H3CdSI3 in P1, sheet, 1 layer; rVV10; effective mass of electrons: 0.42 m₀
In2Al3Sb5 in Imm2; DFT (r2SCAN); effective mass of electrons: 0.07 m₀
GaSe2 in P-1, nanosheet, 1-layer; r2SCAN+D3(BJ); effective mass of electrons: 0.32 m₀
MgCu2SiSSe3 in Cm; SCAN+rVV10; effective mass of electrons: 0.18 m₀